Simulation summary

CdPbSeTe (P3m1, No. 156), on the lattice of CdHgSeTe
functional: GGA-PBE
calculated E_gap: 0.00 eV